First-principles data

crystal; case; theory; remark; result
the aqueous cleavage of the Ge-Si bond of Ge(GeH3)2(OH)-SiH3 (a cluster model of SiGe) by water; 3 further explicit waters, in pure water, direct path with no adduct; PBE0-D3(BJ)/SMD//B3LYP-D4; this method missed its lab check; "free energy of the pre-reaction complex with respect to the isolated reactants at 25 °C 10.5 kJ mol⁻¹; ΔG‡ relative to separated reactants (Ge-O forming, Ge-Si breaking, H transfer, 25 °C) 162.0 kJ mol⁻¹; Gibbs free energy of the product complex relative to the separated reactants at 25 °C 13.0 kJ mol⁻¹"
water-induced Si–H scission in Si(OH)3-H under aqueous conditions; associative mechanism, in pure water, 3 extra water molecules treated explicitly; r2SCAN-D4/SMD//B3LYP-D4; this method missed its lab check; "free energy of the pre-reaction complex with respect to the isolated reactants at 25 °C 5.3 kJ mol⁻¹; Gibbs energy change at 25 °C on going from the separated reactants to transition state 1 (Si-O formation accompanied by 2 H transfers) 71.8 kJ mol⁻¹; Gibbs energy of the addition intermediate at 25 °C measured from the isolated reactants 73.2 kJ mol⁻¹; free energy of the second transition state (Si–H bond breaking and hydrogen transfer) with respect to the isolated reactants at 25 °C 80.7 kJ mol⁻¹; Gibbs free energy of the product complex relative to the separated reactants at 25 °C -79.3 kJ mol⁻¹"
aqueous-phase oxidation of SiH2(SiH3)-SiH3 (a model cluster for silicon) by HO2⁻ at the Si-Si bond; multistep oxidation in 1 M etchant with 3 extra explicit solvent waters; ωB97M-V/C-PCM//B3LYP-D4; this method missed its lab check; "free energy of the pre-reaction complex with respect to the isolated reactants at 25 °C 24.4 kJ mol⁻¹; first transition-state free energy referenced to the reactants at infinite separation (silicon–oxygen bond formation, 25 °C) 25.1 kJ mol⁻¹; G_rel (intermediate, scissile bond intact, 25 °C, zero at separated reactants) 14.2 kJ mol⁻¹; ΔG(isolated reactants → TS2) at 25 °C (Si-O forms while Si-Si and O-O break in TS2) 42.4 kJ mol⁻¹; Gibbs free energy of the product complex relative to the separated reactants at 25 °C -498.2 kJ mol⁻¹"
In-N bond breaking by acid hydrolysis (H3O⁺, aqueous) in the In(OH)2(H2O)-NH2 cluster model of InN; 3 more waters included explicitly, 1 mol dm⁻³ etchant, proceeds by hydrolysis; PBE0-D3(BJ)/SMD//B3LYP-D4; "this method missed its lab check; includes the metal's uptake of water; the metal may hold too few waters"; "free energy of the pre-reaction complex with respect to the isolated reactants at 25 °C -39.2 kJ mol⁻¹; ΔG‡ (In–N cleavage, 25 °C, vs. separated reactants) 15.6 kJ mol⁻¹; Gibbs free energy of the product complex relative to the separated reactants at 25 °C -23.8 kJ mol⁻¹"